Relaxed structures from a DFT study of Al substituting for Cu at the coincidence interface of Al-terminated θ-CuAl2(001) with N-terminated WC-type TaN(0001)

They can include metastable forms and reference structures, such as a clean host or a free molecule. Learned potentials proposed many of the starting structures, and made any amorphous part.

A slab (Al71Cu34N60Ta45), relaxed in r2SCAN with the first 48 atoms held:
210
Lattice="6.0007 6.0007 0 -12.0015 6.0007 0 0 0 35.67" pbc="T T F"
Ta 0.441 1.294 13.439
Ta 2.414 3.296 13.401
Ta -6.003 5.741 13.444
Ta -8.792 6.501 13.379
Ta -3.972 7.672 13.428
Ta -4.737 10.483 13.443
Ta -2.379 2.1 13.466
Ta -5.167 2.895 13.484
Ta -0.363 4.107 13.478
Ta -3.17 4.881 13.535
Ta 4.445 5.267 13.467
Ta 1.62 6.073 13.479
Ta -1.151 6.881 13.515
Ta -6.811 8.509 13.485
Ta -2.006 9.705 13.464
N 0.851 2.896 14.829
N -1.916 3.66 14.823
N -4.884 4.519 14.79
N -7.643 5.353 14.808
N 0.045 5.705 14.819
N -10.351 6.089 14.806
N -2.757 6.54 14.824
N -5.588 7.357 14.766
N 2.057 7.645 14.844
N -8.462 8.091 14.787
N -3.585 9.213 14.848
N -1.157 0.886 14.882
N 2.834 4.846 14.869
N -6.291 10.122 14.871
N -0.752 8.518 15.038
Al -6.489 4.3 15.822
Al -5.239 8.851 15.843
Al -0.708 2.571 15.868
Al 3.184 6.413 15.864
Al -8.789 6.513 15.942
Al -2.411 8.03 15.896
Al -5.866 11.696 15.854
Al 2.431 3.262 15.98
Cu -4.394 6.072 15.993
Al 0.871 7.958 16.275
Cu -2.256 4.601 16.615
Al 0.235 5.35 16.665
Al -6.303 6.619 17.544
Al -4.516 4.263 17.617
Cu -1.063 0.654 17.703
Cu -2.762 2.56 17.84
Cu -3.429 9.233 17.809
Cu -8.434 8.206 17.868
N -1.25 0.968 6.514
N 0.751 2.969 6.51
N -2.046 3.766 6.535
N -4.841 4.563 6.535
N 2.753 4.971 6.513
N -7.643 5.363 6.508
N -0.045 5.766 6.534
N -10.449 6.167 6.498
N -2.842 6.563 6.536
N -5.645 7.365 6.512
N 1.956 7.767 6.533
N -8.447 8.169 6.498
N -0.841 8.562 6.533
N -3.644 9.365 6.512
N -6.45 10.17 6.506
Ta 0.403 1.315 7.564
Ta -2.394 2.114 7.592
Ta -5.192 2.912 7.6
Ta 2.405 3.317 7.561
Ta -0.393 4.114 7.589
Ta -3.191 4.912 7.605
Ta 4.405 5.317 7.573
Ta -5.994 5.714 7.578
Ta 1.607 6.115 7.59
Ta -8.796 6.516 7.553
Ta -1.191 6.912 7.602
Ta -3.994 7.715 7.578
Ta -6.795 8.516 7.566
Ta -1.992 9.714 7.578
Ta -4.796 10.515 7.564
N -1.177 0.893 9.141
N 0.822 2.896 9.135
N 2.827 4.899 9.139
N -7.568 5.285 9.136
N -10.377 6.09 9.124
N -5.57 7.291 9.14
N -8.372 8.095 9.124
N -3.567 9.287 9.14
N -6.373 10.092 9.133
N -1.975 3.694 9.162
N -4.768 4.488 9.163
N 0.028 5.695 9.161
N -2.765 6.486 9.165
N 2.027 7.694 9.161
N -0.768 8.487 9.162
Ta 0.423 1.292 10.541
Ta 2.426 3.294 10.534
Ta -8.775 6.49 10.524
Ta -6.774 8.494 10.546
Ta -4.773 10.489 10.542
Ta -2.374 2.093 10.57
Ta -5.172 2.892 10.581
Ta -0.375 4.093 10.568
Ta -3.172 4.889 10.588
Ta 4.429 5.293 10.554
Ta -5.972 5.692 10.555
Ta 1.628 6.094 10.569
Ta -1.17 6.891 10.585
Ta -3.97 7.686 10.554
Ta -1.968 9.687 10.557
N -1.175 0.89 11.993
N 0.82 2.891 11.978
N -1.98 3.698 12.025
N -4.779 4.498 12.026
N 2.835 4.899 11.992
N -7.58 5.293 11.98
N 0.025 5.701 12.018
N -10.387 6.095 11.968
N -2.764 6.479 12.026
N -5.59 7.309 11.982
N 2.022 7.7 12.018
N -8.379 8.103 11.964
N -0.774 8.499 12.023
N -3.571 9.291 11.986
N -6.373 10.095 11.997
Cu -10.677 7.253 17.721
Cu 2.161 6.408 18.083
Cu -0.392 3.383 18.168
Cu -6.94 3.864 18.211
Cu -6.064 9.086 18.204
Cu -3.791 6.678 18.255
Al -8.797 5.523 18.51
Al 3.864 4.611 18.913
Al -2.334 4.745 19.227
Al -1.679 7.639 19.21
Al -5.508 11.415 19.331
Al 0.304 5.638 19.512
Al 1.721 2.92 19.594
Al -4.377 2.567 19.739
Al -1.5 1.49 19.806
Al -5.559 5.426 19.815
Al -7.31 7.428 19.904
Al -4.355 8.586 19.925
Cu -0.532 3.575 20.634
Cu 2.419 6.388 20.597
Cu -9.598 6.606 20.553
Cu -6.529 3.339 20.676
Cu -3.494 6.41 20.744
Cu -6.494 9.527 20.727
Al 0.398 1.444 21.836
Al -7.612 5.421 21.758
Al 4.458 5.493 21.781
Al 1.473 4.489 21.926
Al -1.487 5.557 21.911
Al -2.531 8.464 21.945
Al -4.476 10.429 21.9
Al -2.631 2.545 21.957
Al -4.484 4.386 22.02
Al -5.625 7.363 22.039
Al 0.419 7.416 21.972
Al -8.679 8.554 21.979
Cu -0.543 3.499 23.035
Cu -6.547 3.461 23.134
Cu -9.631 6.419 23.124
Cu 2.443 6.514 23.129
Cu -3.533 6.507 23.183
Cu -6.601 9.407 23.228
Al -5.829 11.572 23.988
Al -8.607 4.36 24.08
Al 3.321 4.451 24.1
Al -1.556 1.603 24.224
Al -2.584 4.436 24.187
Al -5.613 5.546 24.226
Al 0.384 5.551 24.174
Al -7.668 7.352 24.245
Al 1.433 2.434 24.265
Al -4.566 2.555 24.353
Al -1.538 7.5 24.44
Al -4.591 8.512 24.358
Cu -0.443 3.587 25.515
Cu -6.656 3.613 25.615
Cu -3.596 6.665 25.664
Al -9.884 5.961 25.779
Al 2.564 6.531 25.851
Al -6.812 9.473 25.86
Cu -2.724 2.849 26.213
Al 2.023 4.021 26.43
Al 5.221 6.173 26.398
Al -6.973 6.081 26.5
Al -4.584 4.585 26.62
Cu 0.371 5.867 26.639
Cu -8.643 7.932 26.608
Al -3.074 9.332 26.558
Al -1.934 5.204 26.657
Cu 0.915 1.874 26.754
Cu -1.349 7.637 27.095
Cu -5.162 7.98 27.093
Cu 1.18 8.16 27.436
Al -5.195 10.309 27.936
Al -0.502 3.418 28.075
Al -6.768 3.789 28.168
Al -3.378 6.755 28.331
Al -9.003 6.045 28.442
Al -2.484 1.439 28.468
Al 4.19 4.817 28.509
Al -7.123 8.257 28.649
Al -3.189 3.956 28.839
Al 1.622 5.496 28.794
Al 0.208 0.774 28.894
Al 2.194 2.738 28.866
Al -0.905 6.034 29.025
Al -5.805 6.063 29.029

A slab (Al71Cu34N60Ta45), relaxed in r2SCAN with the first 48 atoms held:
210
Lattice="6.0007 6.0007 0 -12.0015 6.0007 0 0 0 35.67" pbc="T T F"
Ta 0.441 1.294 13.439
Ta 2.414 3.296 13.401
Ta -6.003 5.741 13.444
Ta -8.792 6.501 13.379
Ta -3.972 7.672 13.428
Ta -4.737 10.483 13.443
Ta -2.379 2.1 13.466
Ta -5.167 2.895 13.484
Ta -0.363 4.107 13.478
Ta -3.17 4.881 13.535
Ta 4.445 5.267 13.467
Ta 1.62 6.073 13.479
Ta -1.151 6.881 13.515
Ta -6.811 8.509 13.485
Ta -2.006 9.705 13.464
N 0.851 2.896 14.829
N -1.916 3.66 14.823
N -4.884 4.519 14.79
N -7.643 5.353 14.808
N 0.045 5.705 14.819
N -10.351 6.089 14.806
N -2.757 6.54 14.824
N -5.588 7.357 14.766
N 2.057 7.645 14.844
N -8.462 8.091 14.787
N -3.585 9.213 14.848
N -1.157 0.886 14.882
N 2.834 4.846 14.869
N -6.291 10.122 14.871
N -0.752 8.518 15.038
Al -6.489 4.3 15.822
Al -5.239 8.851 15.843
Al -0.708 2.571 15.868
Al 3.184 6.413 15.864
Al -8.789 6.513 15.942
Al -2.411 8.03 15.896
Al -5.866 11.696 15.854
Al 2.431 3.262 15.98
Cu -4.394 6.072 15.993
Al 0.871 7.958 16.275
Cu -2.256 4.601 16.615
Al 0.235 5.35 16.665
Al -6.303 6.619 17.544
Al -4.516 4.263 17.617
Cu -1.063 0.654 17.703
Cu -2.762 2.56 17.84
Cu -3.429 9.233 17.809
Cu -8.434 8.206 17.868
N -1.25 0.968 6.515
N 0.751 2.969 6.51
N -2.046 3.766 6.535
N -4.841 4.563 6.535
N 2.753 4.971 6.513
N -7.643 5.363 6.508
N -0.045 5.766 6.534
N -10.449 6.167 6.499
N -2.842 6.562 6.536
N -5.645 7.365 6.512
N 1.956 7.767 6.533
N -8.447 8.169 6.498
N -0.841 8.562 6.533
N -3.644 9.365 6.512
N -6.45 10.17 6.506
Ta 0.403 1.316 7.564
Ta -2.394 2.114 7.592
Ta -5.192 2.912 7.6
Ta 2.405 3.317 7.561
Ta -0.393 4.114 7.589
Ta -3.191 4.912 7.605
Ta 4.405 5.317 7.573
Ta -5.994 5.714 7.578
Ta 1.607 6.115 7.591
Ta -8.796 6.516 7.553
Ta -1.191 6.912 7.603
Ta -3.994 7.715 7.578
Ta -6.795 8.516 7.566
Ta -1.992 9.714 7.578
Ta -4.796 10.516 7.564
N -1.177 0.893 9.141
N 0.822 2.896 9.135
N 2.827 4.899 9.139
N -7.568 5.285 9.136
N -10.377 6.09 9.124
N -5.571 7.291 9.14
N -8.372 8.095 9.124
N -3.567 9.287 9.14
N -6.373 10.092 9.134
N -1.975 3.694 9.162
N -4.768 4.488 9.163
N 0.027 5.695 9.161
N -2.766 6.486 9.165
N 2.027 7.694 9.161
N -0.768 8.487 9.162
Ta 0.423 1.292 10.541
Ta 2.426 3.294 10.535
Ta -8.775 6.49 10.525
Ta -6.774 8.494 10.546
Ta -4.773 10.489 10.542
Ta -2.374 2.093 10.571
Ta -5.172 2.892 10.581
Ta -0.375 4.093 10.568
Ta -3.172 4.889 10.588
Ta 4.429 5.293 10.554
Ta -5.972 5.692 10.555
Ta 1.628 6.094 10.569
Ta -1.17 6.891 10.585
Ta -3.97 7.686 10.554
Ta -1.968 9.687 10.557
N -1.175 0.89 11.993
N 0.82 2.891 11.978
N -1.98 3.698 12.025
N -4.778 4.498 12.026
N 2.835 4.899 11.992
N -7.58 5.293 11.98
N 0.025 5.7 12.019
N -10.387 6.095 11.968
N -2.763 6.479 12.026
N -5.59 7.309 11.982
N 2.022 7.699 12.018
N -8.379 8.103 11.964
N -0.774 8.499 12.023
N -3.571 9.29 11.986
N -6.373 10.095 11.997
Cu -10.682 7.286 17.707
Cu 2.176 6.395 18.104
Cu -0.379 3.38 18.156
Cu -6.936 3.876 18.213
Cu -3.783 6.687 18.229
Cu -6.066 9.111 18.2
Al -8.8 5.53 18.51
Al 3.877 4.605 18.897
Al -2.326 4.737 19.206
Al -1.675 7.645 19.19
Al -5.504 11.45 19.347
Al 0.301 5.625 19.528
Al 1.728 2.936 19.618
Al -4.371 2.489 19.728
Al -1.541 1.451 19.816
Al -5.566 5.434 19.807
Al -7.309 7.452 19.908
Al -4.375 8.583 19.923
Cu -0.554 3.55 20.618
Cu -9.576 6.614 20.567
Cu -6.494 3.322 20.661
Cu 2.424 6.289 20.654
Cu -3.486 6.396 20.691
Cu -6.489 9.563 20.729
Al 0.407 1.434 21.802
Al -7.61 5.412 21.772
Al -1.494 5.514 21.892
Al 4.462 5.469 21.924
Al -2.537 8.498 21.888
Al -4.447 10.492 21.923
Al -2.678 2.469 21.969
Al -4.498 4.349 22.003
Al 1.457 4.423 21.991
Al -5.651 7.344 22.028
Al 0.427 7.375 21.997
Al -8.592 8.581 22.045
Cu -0.597 3.475 23.042
Cu -6.566 3.487 23.11
Cu -3.54 6.432 23.079
Cu 2.413 6.38 23.223
Cu -9.549 6.494 23.157
Cu -6.49 9.485 23.227
Al -1.578 1.506 24.14
Al 1.436 2.538 24.1
Al -4.436 8.502 24.139
Al -5.673 11.67 24.129
Al -2.625 4.377 24.21
Al -8.538 4.532 24.223
Al -1.559 7.481 24.221
Al -4.604 2.484 24.341
Al -5.598 5.497 24.339
Al 0.304 5.472 24.279
Al 3.522 4.305 24.417
Al -7.529 7.46 24.389
Cu -3.509 6.45 25.502
Cu -0.481 3.395 25.559
Cu -6.642 3.46 25.614
Al 2.447 6.335 25.818
Al -9.855 6.525 25.981
Cu -2.789 2.685 26.11
Al -5.956 9.865 26.079
Cu -5.62 7.373 26.242
Al -3.154 9.04 26.353
Al -0.733 0.852 26.555
Al 1.838 3.381 26.605
Al -7.409 5.61 26.658
Cu -1.427 7.317 26.707
Cu 0.326 5.403 26.843
Cu -7.942 8.197 26.774
Al -4.696 4.46 26.876
Cu 3.914 4.766 26.937
Al -2.093 4.963 26.879
Cu 0.949 7.926 27.034
Al -3.67 6.948 28.012
Al -0.532 3.277 28.191
Al -0.977 9.255 28.26
Al -3.764 10.726 28.259
Al -5.973 8.466 28.545
Al 1.2 1.284 28.581
Al -3.126 2.423 28.622
Al 2.108 5.834 28.591
Al -6.43 11.142 28.755
Al -0.778 6.311 28.944
Al 3.341 3.382 29.017
Al -8.138 6.774 29.042
Al -5.757 5.585 29.17
Al -3.056 4.864 29.544

A slab (Al70Cu35N60Ta45), relaxed in r2SCAN with the first 48 atoms held:
210
Lattice="6.0007 6.0007 0 -12.0015 6.0007 0 0 0 35.67" pbc="T T F"
Ta 0.441 1.294 13.439
Ta 2.414 3.296 13.401
Ta -6.003 5.741 13.444
Ta -8.792 6.501 13.379
Ta -3.972 7.672 13.428
Ta -4.737 10.483 13.443
Ta -2.379 2.1 13.466
Ta -5.167 2.895 13.484
Ta -0.363 4.107 13.478
Ta -3.17 4.881 13.535
Ta 4.445 5.267 13.467
Ta 1.62 6.073 13.479
Ta -1.151 6.881 13.515
Ta -6.811 8.509 13.485
Ta -2.006 9.705 13.464
N 0.851 2.896 14.829
N -1.916 3.66 14.823
N -4.884 4.519 14.79
N -7.643 5.353 14.808
N 0.045 5.705 14.819
N -10.351 6.089 14.806
N -2.757 6.54 14.824
N -5.588 7.357 14.766
N 2.057 7.645 14.844
N -8.462 8.091 14.787
N -3.585 9.213 14.848
N -1.157 0.886 14.882
N 2.834 4.846 14.869
N -6.291 10.122 14.871
N -0.752 8.518 15.038
Al -6.489 4.3 15.822
Al -5.239 8.851 15.843
Al -0.708 2.571 15.868
Al 3.184 6.413 15.864
Al -8.789 6.513 15.942
Al -2.411 8.03 15.896
Al -5.866 11.696 15.854
Al 2.431 3.262 15.98
Cu -4.394 6.072 15.993
Al 0.871 7.958 16.275
Cu -2.256 4.601 16.615
Al 0.235 5.35 16.665
Al -6.303 6.619 17.544
Al -4.516 4.263 17.617
Cu -1.063 0.654 17.703
Cu -2.762 2.56 17.84
Cu -3.429 9.233 17.809
Cu -8.434 8.206 17.868
N -1.25 0.968 6.515
N 0.751 2.969 6.51
N -2.046 3.766 6.535
N -4.841 4.563 6.535
N 2.753 4.971 6.513
N -7.643 5.363 6.508
N -0.045 5.766 6.534
N -10.449 6.167 6.499
N -2.842 6.563 6.536
N -5.645 7.365 6.512
N 1.955 7.767 6.533
N -8.447 8.169 6.498
N -0.841 8.562 6.533
N -3.644 9.365 6.512
N -6.45 10.17 6.506
Ta 0.403 1.316 7.564
Ta -2.394 2.114 7.592
Ta -5.192 2.912 7.6
Ta 2.405 3.317 7.561
Ta -0.393 4.114 7.589
Ta -3.191 4.912 7.605
Ta 4.405 5.317 7.573
Ta -5.994 5.714 7.578
Ta 1.607 6.115 7.591
Ta -8.796 6.516 7.553
Ta -1.191 6.912 7.602
Ta -3.994 7.715 7.578
Ta -6.795 8.516 7.566
Ta -1.993 9.714 7.578
Ta -4.796 10.516 7.564
N -1.177 0.893 9.141
N 0.822 2.896 9.135
N 2.827 4.899 9.139
N -7.568 5.285 9.136
N -10.377 6.09 9.124
N -5.571 7.291 9.14
N -8.372 8.095 9.124
N -3.567 9.287 9.14
N -6.373 10.092 9.134
N -1.975 3.694 9.162
N -4.768 4.488 9.163
N 0.027 5.695 9.161
N -2.766 6.486 9.165
N 2.026 7.694 9.161
N -0.768 8.487 9.162
Ta 0.423 1.292 10.541
Ta 2.426 3.294 10.535
Ta -8.775 6.49 10.525
Ta -6.774 8.494 10.547
Ta -4.773 10.489 10.542
Ta -2.374 2.093 10.57
Ta -5.172 2.892 10.581
Ta -0.375 4.094 10.568
Ta -3.172 4.889 10.588
Ta 4.429 5.293 10.554
Ta -5.972 5.692 10.555
Ta 1.628 6.094 10.569
Ta -1.17 6.891 10.585
Ta -3.97 7.686 10.554
Ta -1.968 9.687 10.557
N -1.175 0.89 11.993
N 0.82 2.891 11.978
N -1.98 3.698 12.025
N -4.779 4.498 12.026
N 2.835 4.899 11.992
N -7.58 5.293 11.98
N 0.025 5.7 12.019
N -10.387 6.095 11.968
N -2.764 6.479 12.026
N -5.591 7.309 11.982
N 2.022 7.7 12.018
N -8.379 8.103 11.964
N -0.774 8.499 12.023
N -3.571 9.29 11.986
N -6.373 10.096 11.997
Cu -10.685 7.29 17.718
Cu 2.169 6.399 18.092
Cu -0.392 3.392 18.152
Cu -6.93 3.867 18.222
Cu -3.8 6.693 18.247
Cu -6.058 9.086 18.203
Al -8.776 5.528 18.49
Al 3.88 4.621 18.904
Al -2.322 4.756 19.204
Al -1.68 7.647 19.194
Al -5.479 11.406 19.273
Al 0.306 5.65 19.538
Al 1.718 2.978 19.578
Al -1.5 1.472 19.819
Al -4.346 2.542 19.761
Al -5.56 5.422 19.817
Al -7.289 7.445 19.897
Al -4.35 8.607 19.94
Cu -9.591 6.646 20.495
Cu -0.548 3.57 20.623
Cu 2.453 6.336 20.619
Cu -6.505 3.322 20.683
Cu -3.484 6.405 20.715
Cu -6.483 9.565 20.717
Al -7.622 5.393 21.734
Al 0.418 1.454 21.819
Al 1.479 4.46 21.932
Al -1.476 5.522 21.905
Al 4.525 5.516 21.901
Al -2.537 8.49 21.93
Al -4.488 10.522 21.927
Al -2.625 2.499 22.008
Al -4.492 4.359 22.027
Al -5.648 7.321 22.025
Al 0.427 7.38 21.984
Al -8.589 8.624 21.978
Cu -9.545 6.519 23.011
Cu -0.574 3.461 23.058
Cu -3.506 6.434 23.12
Cu 2.473 6.458 23.143
Cu -6.6 3.461 23.153
Cu -6.479 9.488 23.187
Al 1.486 2.558 24.084
Al -4.382 8.494 24.085
Al -8.625 4.534 24.153
Al -2.557 4.452 24.244
Al 0.411 5.412 24.167
Al -1.448 1.455 24.254
Al -4.619 2.558 24.289
Al 3.511 4.426 24.261
Al -5.642 5.5 24.28
Al -7.608 7.388 24.271
Al -1.5 7.394 24.375
Al -5.448 11.712 24.415
Cu -6.803 3.542 25.637
Cu -3.635 6.528 25.577
Cu -0.477 3.414 25.659
Al 2.439 6.458 25.69
Al -6.276 9.442 25.662
Cu -2.909 2.849 26.052
Cu 1.921 3.972 26.198
Cu -5.977 7.028 26.35
Al -3.451 9.154 26.506
Al 1.41 1.568 26.558
Al -8.133 5.633 26.602
Cu 0.181 5.756 26.564
Cu -8.21 8.248 26.648
Al -4.82 4.595 26.82
Cu 4.127 4.948 26.787
Cu -1.692 7.494 26.895
Al -2.113 5.007 27.006
Cu 0.882 8.073 27.015
Al -1.323 1.357 27.239
Al -5.101 11.139 27.35
Al -3.932 6.925 28.129
Al 0.127 3.811 28.24
Al -0.853 9.368 28.265
Al 2.161 6.056 28.375
Al -6.387 8.729 28.418
Al -3.268 2.822 28.611
Al 2.823 3.471 28.666
Al -6.375 5.9 28.8
Al -0.55 6.557 28.913
Al -8.788 6.891 28.884
Al 0.604 1.292 29.202
Al 4.841 5.294 29.202
Al -2.676 5.114 29.68

A slab (Al71Cu34N60Ta45), relaxed in r2SCAN with the first 48 atoms held:
210
Lattice="6.0007 6.0007 0 -12.0015 6.0007 0 0 0 35.67" pbc="T T F"
Ta 0.441 1.294 13.439
Ta 2.414 3.296 13.401
Ta -6.003 5.741 13.444
Ta -8.792 6.501 13.379
Ta -3.972 7.672 13.428
Ta -4.737 10.483 13.443
Ta -2.379 2.1 13.466
Ta -5.167 2.895 13.484
Ta -0.363 4.107 13.478
Ta -3.17 4.881 13.535
Ta 4.445 5.267 13.467
Ta 1.62 6.073 13.479
Ta -1.151 6.881 13.515
Ta -6.811 8.509 13.485
Ta -2.006 9.705 13.464
N 0.851 2.896 14.829
N -1.916 3.66 14.823
N -4.884 4.519 14.79
N -7.643 5.353 14.808
N 0.045 5.705 14.819
N -10.351 6.089 14.806
N -2.757 6.54 14.824
N -5.588 7.357 14.766
N 2.057 7.645 14.844
N -8.462 8.091 14.787
N -3.585 9.213 14.848
N -1.157 0.886 14.882
N 2.834 4.846 14.869
N -6.291 10.122 14.871
N -0.752 8.518 15.038
Al -6.489 4.3 15.822
Al -5.239 8.851 15.843
Al -0.708 2.571 15.868
Al 3.184 6.413 15.864
Al -8.789 6.513 15.942
Al -2.411 8.03 15.896
Al -5.866 11.696 15.854
Al 2.431 3.262 15.98
Cu -4.394 6.072 15.993
Al 0.871 7.958 16.275
Cu -2.256 4.601 16.615
Al 0.235 5.35 16.665
Al -6.303 6.619 17.544
Al -4.516 4.263 17.617
Cu -1.063 0.654 17.703
Cu -2.762 2.56 17.84
Cu -3.429 9.233 17.809
Cu -8.434 8.206 17.868
N -1.25 0.968 6.514
N 0.751 2.969 6.51
N -2.046 3.766 6.535
N -4.841 4.563 6.535
N 2.753 4.971 6.513
N -7.643 5.362 6.508
N -0.045 5.766 6.534
N -10.449 6.167 6.498
N -2.842 6.563 6.536
N -5.645 7.365 6.512
N 1.955 7.767 6.533
N -8.447 8.169 6.498
N -0.841 8.562 6.533
N -3.644 9.365 6.512
N -6.45 10.17 6.506
Ta 0.403 1.316 7.564
Ta -2.394 2.114 7.592
Ta -5.192 2.912 7.6
Ta 2.405 3.318 7.561
Ta -0.393 4.114 7.589
Ta -3.191 4.912 7.605
Ta 4.405 5.317 7.573
Ta -5.994 5.714 7.578
Ta 1.607 6.115 7.591
Ta -8.796 6.516 7.553
Ta -1.191 6.912 7.603
Ta -3.994 7.715 7.579
Ta -6.795 8.516 7.566
Ta -1.992 9.714 7.578
Ta -4.796 10.516 7.564
N -1.177 0.893 9.141
N 0.822 2.896 9.135
N 2.827 4.899 9.139
N -7.568 5.285 9.136
N -10.377 6.09 9.124
N -5.57 7.291 9.14
N -8.372 8.095 9.124
N -3.567 9.287 9.14
N -6.373 10.092 9.133
N -1.975 3.694 9.162
N -4.768 4.488 9.163
N 0.027 5.695 9.161
N -2.766 6.486 9.165
N 2.027 7.694 9.161
N -0.768 8.487 9.162
Ta 0.423 1.292 10.541
Ta 2.426 3.295 10.534
Ta -8.775 6.49 10.524
Ta -6.774 8.494 10.546
Ta -4.773 10.489 10.542
Ta -2.374 2.093 10.57
Ta -5.172 2.892 10.581
Ta -0.375 4.093 10.568
Ta -3.172 4.889 10.588
Ta 4.429 5.293 10.554
Ta -5.972 5.692 10.555
Ta 1.628 6.094 10.569
Ta -1.17 6.891 10.585
Ta -3.97 7.686 10.554
Ta -1.968 9.687 10.557
N -1.175 0.89 11.993
N 0.82 2.891 11.977
N -1.98 3.698 12.025
N -4.779 4.498 12.026
N 2.835 4.899 11.992
N -7.58 5.293 11.98
N 0.025 5.701 12.018
N -10.387 6.095 11.968
N -2.763 6.479 12.026
N -5.591 7.309 11.982
N 2.022 7.699 12.018
N -8.379 8.103 11.964
N -0.774 8.499 12.023
N -3.571 9.29 11.986
N -6.373 10.095 11.997
Cu -10.687 7.28 17.702
Cu 2.177 6.393 18.095
Cu -0.369 3.376 18.165
Cu -6.944 3.878 18.209
Cu -3.791 6.684 18.227
Cu -6.065 9.104 18.205
Al -8.809 5.531 18.534
Al 3.868 4.6 18.925
Al -2.314 4.74 19.201
Al -1.674 7.634 19.176
Al -5.509 11.444 19.366
Al 0.311 5.633 19.522
Al 1.743 2.89 19.643
Al -4.404 2.517 19.711
Al -1.494 1.473 19.807
Al -5.593 5.435 19.808
Al -7.34 7.442 19.913
Al -4.357 8.594 19.926
Cu -0.525 3.559 20.626
Cu 2.435 6.343 20.616
Cu -9.584 6.575 20.632
Cu -6.535 3.327 20.657
Cu -3.496 6.391 20.671
Cu -6.483 9.533 20.738
Al -7.618 5.403 21.824
Al 4.489 5.487 21.821
Al 0.412 1.44 21.86
Al -2.665 2.531 21.923
Al -1.503 5.52 21.889
Al -2.556 8.466 21.918
Al -4.466 10.461 21.94
Al -4.518 4.347 21.988
Al 1.473 4.452 21.98
Al -5.645 7.35 22.015
Al 0.411 7.379 21.966
Al -8.623 8.535 22.054
Cu -0.578 3.49 23.026
Cu -6.577 3.43 23.106
Cu -3.561 6.436 23.065
Cu -9.596 6.453 23.208
Cu 2.419 6.462 23.151
Cu -6.53 9.445 23.239
Al -1.594 1.542 24.099
Al 3.391 4.427 24.14
Al -5.753 11.592 24.123
Al -8.611 4.361 24.228
Al -2.644 4.377 24.2
Al -5.617 5.451 24.242
Al 1.435 2.578 24.264
Al 0.339 5.513 24.272
Al -7.52 7.347 24.346
Al -1.57 7.392 24.284
Al -4.524 8.425 24.275
Al -4.603 2.431 24.397
Cu -0.542 3.438 25.489
Cu -3.543 6.465 25.521
Cu -0.649 9.307 25.584
Al -9.8 6.416 25.761
Al 2.642 6.4 25.875
Al -6.599 9.552 25.861
Cu -5.714 7.131 26.349
Al -0.581 0.967 26.399
Cu -2.74 2.792 26.356
Al -2.97 8.774 26.445
Cu 3.071 4.142 26.569
Al -4.7 4.49 26.599
Al -1.78 5.282 26.615
Al -7.486 5.352 26.587
Cu 0.692 5.187 26.75
Cu 1.359 2.492 26.86
Cu -8.08 7.774 26.851
Cu 1.037 7.87 27.049
Al -4.762 10.654 27.507
Al -0.579 3.438 28.151
Al -3.509 6.667 28.172
Al -0.684 9.159 28.237
Al 4.7 5.019 28.32
Al -6.127 8.474 28.524
Al -2.481 1.467 28.594
Al -0.469 6.409 28.648
Al 0.547 1.029 28.824
Al -3.388 3.941 28.82
Al 1.992 5.241 28.836
Al -5.991 5.745 28.864
Al -8.787 6.091 28.884
Al -8.999 8.829 28.896
Al -3.222 9.207 29.094
